DFT results

- amorphous mixed oxide of indium, gallium and zinc in the atomic proportions 1:4:1, O atom (bonded to 1 In, 2 Ga and 1 Zn; 2.54 Å from the defect) at interstitial H (charge -1; as H on metal; nearest metals Ga at 1.6 Å, Ga at 1.6 Å, Ga at 2.5 Å, Ga at 3.1 Å and Ga at 3.3 Å): LAK on r²SCAN geometries (remark: such values missed their lab check; a learned potential made the glass; usually not the lowest form at this charge; includes a lasting rearrangement of the glass) ¹⁷O QCC (C_Q) -2.65 MHz
- amorphous indium-gallium oxide (2:1 In:Ga), O atom (bonded to 2 In and 1 Ga; 3.23 Å from the defect) at interstitial H (charge +1; as a hydroxyl; nearest metals In at 2.3 Å, In at 2.5 Å, In at 2.8 Å, In at 2.8 Å and In at 2.8 Å): HSE06 on r²SCAN geometries (remark: such values missed their lab check; a learned potential made the glass) ¹⁷O QCC (C_Q) 3.87 MHz
- amorphous Ga-Zn oxide (Ga:Zn = 1:2), O atom (bonded to 4 Zn; 3.76 Å from the defect) at interstitial H (charge -1; as H on metal; nearest metals Zn at 1.7 Å, Ga at 1.7 Å, Zn at 2.7 Å, Zn at 3.0 Å and Zn at 3.1 Å): HSE06 on r²SCAN geometries (remark: such values missed their lab check; a learned potential made the glass; usually not the lowest form at this charge; the sign means little, as η is near 1) ¹⁷O QCC (C_Q) 1.38 MHz
- amorphous gallium-zinc oxide (5:1 Ga:Zn), O atom (bonded to 2 Ga and 1 Zn; 3.07 Å from the defect) at interstitial H (charge -1; as a hydroxyl; nearest metals Ga at 2.4 Å, Ga at 2.5 Å, Ga at 2.5 Å, Ga at 2.7 Å and Ga at 2.9 Å): DFT (r2SCAN) (remark: such values missed their lab check; a learned potential made the glass; metals trap two of the electrons; includes a lasting rearrangement of the glass) ¹⁷O QCC (C_Q) 5.17 MHz, quadrupole asymmetry parameter η 0.36